Simulation summary

Q: What does DFT-HSE06 give for spinel magnesium scandium selenide?
A: The bulk modulus in HSE06 is 62 GPa, the shear modulus in HSE06 is 23 GPa and the Young's modulus in HSE06 is 62 GPa.

Q: What does DFT-r2SCAN give for the (10-13) surface of NdPdAs (P6<sub>3</sub>/mmc, #194)?
A: The work function is 2.67 eV.